Task: estimate the r2SCAN+U result for monoclinic iron(III) niobate in #13 (element: Li).
Answer: average voltage V_ave on Li uptake 2.06 V and specific capacity Q at full Li insertion 122 mAh/g

Q: What does r2SCAN+U give for PdMoF6 in #148 (element: Li)?
A: The average voltage V_ave on Li uptake is 3.64 V and the specific capacity Q at full Li insertion is 83 mAh/g.

Q: What does r2SCAN+U give for iron(II) niobate in #1 (element: Li)?
A: The average voltage V_ave on Li uptake is 1.81 V.

Task: estimate the DFT-r2SCAN result for CuFeF6 in #102 (element: Li).
Answer: average voltage V_ave on Li uptake 5.29 V and specific capacity Q at full Li insertion 112 mAh/g

Task: estimate the DFT-r2SCAN result for LiGd2MoO6 in #2 (element: Li).
Answer: average voltage V_ave on Li uptake 1.09 V

Q: What does r2SCAN+U give for MnCr5O16 in #2 (element: Li)?
A: The average voltage V_ave on Li uptake is 4.71 V and the specific capacity Q at full Li insertion is 46 mAh/g.

Q: What does r2SCAN+U give for FeRh2O6 in #136 (element: Li)?
A: The average voltage V_ave on Li uptake is 2.98 V and the specific capacity Q at full Li insertion is 144 mAh/g.

Task: estimate the r2SCAN+U result for cobalt tetrafluoride in #14 (element: Li).
Answer: average voltage V_ave on Li uptake 6.63 V and specific capacity Q at full Li insertion 97 mAh/g

Task: estimate the r2SCAN+U result for Cr3O8 in #58 (element: Li).
Answer: average voltage V_ave on Li uptake 4.90 V and specific capacity Q at full Li insertion 92 mAh/g

Q: What does r2SCAN+U give for AgNiMn3O8 in #166 (element: Li)?
A: The average voltage V_ave on Li uptake is 3.40 V and the specific capacity Q at full Li insertion is 57 mAh/g.

Task: estimate the r2SCAN+U result for CoAsO4 in #82 (element: Li).
Answer: average voltage V_ave on Li uptake 4.44 V and specific capacity Q at full Li insertion 131 mAh/g

Task: estimate the r2SCAN+U result for NiCoF6 in R-3 (element: Li).
Answer: average voltage V_ave on Li uptake 6.02 V and specific capacity Q at full Li insertion 112 mAh/g

Q: What does r2SCAN+U give for NiVO4 in #15 (element: Li)?
A: The average voltage V_ave on Li uptake is 4.63 V and the specific capacity Q at full Li insertion is 148 mAh/g.

Q: What does DFT-r2SCAN give for Cu2MgO4 in #88 (element: Li)?
A: The average voltage V_ave on Li uptake is 2.72 V and the specific capacity Q at full Li insertion is 121 mAh/g.

Q: What does r2SCAN+U give for Fe3Cr4Nb3O20 in Cmmm (element: Li)?
A: The average voltage V_ave on Li uptake is 3.11 V and the specific capacity Q at full Li insertion is 107 mAh/g.

Q: What does r2SCAN+U give for α-vanadium(V) oxide (element: Li)?
A: The average voltage V_ave on Li uptake is 3.28 V and the specific capacity Q at full Li insertion is 142 mAh/g.

Task: estimate the r2SCAN+U result for Cr5O12 in #60 (element: Li).
Answer: average voltage V_ave on Li uptake 3.18 V and specific capacity Q at full Li insertion 29 mAh/g

Task: estimate the r2SCAN+U result for FeCrVO7 in #1 (element: Li).
Answer: average voltage V_ave on Li uptake 3.75 V and specific capacity Q at full Li insertion 97 mAh/g

Q: What does r2SCAN+U give for Mn3CrO8 in #10 (element: Li)?
A: The average voltage V_ave on Li uptake is 3.86 V and the specific capacity Q at full Li insertion is 149 mAh/g.

Task: estimate the r2SCAN+U result for CaFeF6 in P-1 (element: Li).
Answer: average voltage V_ave on Li uptake 6.31 V and specific capacity Q at full Li insertion 124 mAh/g

Q: What does r2SCAN+U give for LiTi2O4 in R-3m (element: Li)?
A: The average voltage V_ave on Li uptake is 1.24 V.

Q: What does r2SCAN+U give for CuMnF6 in #2 (element: Li)?
A: The average voltage V_ave on Li uptake is 4.68 V and the specific capacity Q at full Li insertion is 112 mAh/g.